Simulation summary

BeVF4 in Cmcm / r²SCAN+U / calculated minimum vertical gap between the valence and conduction bands 3.57 eV
NaFe3(SO4)2(OH)6 in C2 / r²SCAN+U / compression modulus 60 GPa
La4Bi2N in P2_1/m / r²SCAN+rVV10 / N(EF) with SOC 0.59 per eV per atom
Sr3Ni4Sn4 in I-43m / r²SCAN (remark: metallic, and in good metals electrons carry most of the heat) / B/G 1.97 / longitudinal sound velocity vL 4.25 km/s / speed of sound (transverse waves) 2.34 km/s / average sound speed v_avg 2.61 km/s / ΘD 275 K / lower limit of lattice thermal conductivity 0.63 W/m-K
Nb3Se3S in P6_3/m / r²SCAN / formation energy per atom -1.11 eV atom⁻¹
ErTmO2(CN2) in P3m1 / HSE (remark: 4f levels left out) / calculated VBM–CBM gap 5.25 eV
SrYAu in P4/nmm / r²SCAN / absorption cross section per particle volume (C_abs/V) for a small sphere immersed in water, 400 to 700 nm 29 μm²/μm³ / absorption cross section per particle volume (C_abs/V) for a small sphere immersed in water, 700 to 1350 nm 7.4 μm²/μm³
Mn2RhPd in Cmmm / r²SCAN / principal component of the electric field gradient at the palladium site 2.62 ×10²¹ V/m² / EFG asymmetry parameter η at the Pd site 0.88 / size of the Pd NMR quadrupolar coupling CQ 41.8 MHz / highest-frequency Pd NQR line 11.3 MHz
Co2Ni3Pt3 in Immm / r²SCAN (remark: metallic, and in good metals electrons carry most of the heat) / B/G 2.54 / longitudinal sound velocity vL 4.92 km/s / speed of sound (transverse waves) 2.50 km/s / average sound speed v_avg 2.80 km/s / ΘD 359 K / lower limit of lattice thermal conductivity 1.0 W/m-K
TlMnCl3 in Pnma / r²SCAN+U / mean combined spin moment of each Mn atom and the polarization it induces 5 Bohr magnetons
SmHP4O12 in P-1 / r²SCAN / energy separation between the two highest valence bands 0.00 eV
Bi2Sn2S5 in P-3m1 / r²SCAN+rVV10 / ab-plane hole mass 0.62 m_e / effective hole mass along the crystallographic c axis 0.49 m_e
KSn2VF8 in P-1 / r²SCAN+U+rVV10 / Curie transition temperature 0.37 K / TMF 0.77 K / TCW 0.77 K / energy width of the spin-wave spectrum 0.37 meV
Sc2Zn15Al2 in R-3m / r²SCAN / real part of the relative permittivity at 633 nm 2.2 / ε2 at 633 nm 34
RbF·H2O in Pnma / r²SCAN / average QTAIM charge of Rb 0.90 e / average QTAIM charge of O -1.31 e / average QTAIM charge of H 0.63 e / average QTAIM charge of F -0.85 e
Sc4InGeN2 in P-6m2 / r²SCAN / principal component of the electric field gradient at the indium site -28.3 ×10²¹ V/m² / EFG asymmetry parameter η at the In site 0.00 / size of the In NMR quadrupolar coupling CQ 529 MHz / highest-frequency In NQR line 88.1 MHz / principal component of the electric field gradient at the germanium site -23.8 ×10²¹ V/m² / EFG asymmetry parameter η at the Ge site 0.00
Tl3YNp2Se6 in C2/m / r²SCAN+rVV10 / net magnetic moment μ 0.67 Bohr magnetons per atom
Pt9SnSb2 in P2/m / r²SCAN / N(EF) with SOC 0.48 per eV per atom
MgRh2B in Pmma / r²SCAN / absorption cross section per particle volume (C_abs/V) for a small sphere immersed in water, 400 to 700 nm 19 μm²/μm³ / absorption cross section per particle volume (C_abs/V) for a small sphere immersed in water, 700 to 1350 nm 6.9 μm²/μm³
C5H12AlN in P2_1/c / r²SCAN+rVV10 shifted to the HSE06 gap / long-wavelength refractive index 1.61 / electronic dielectric constant 2.58 / index of refraction at 589 nm 1.62 / birefringence in the long-wavelength limit 0.015 / birefringence Δn at 589 nm 0.017 / Abbe value 53
SrCaPCl in P3m1 / r²SCAN+rVV10 / energy separation between the two highest valence bands 0.00 eV
Pb2Se5 in P1 / r²SCAN+rVV10 / lead 6s occupation number per atom 2.0 / occupied Pb 6s band centre relative to the VBM -7.75 eV / lead 6p occupation number per atom 1.6 / selenium 4p occupation number per atom 4.3 / occupied Se 4p band centre relative to the VBM -3.06 eV
GaGeS in R-3m / r²SCAN+rVV10 / average volume per atom 22.1 Å^3/atom
Hf3VRh2 in P4/mmm / r²SCAN + spin-orbit coupling / anisotropy constant K 1.34 MJ/m³ / MAE 0.88 meV per magnetic atom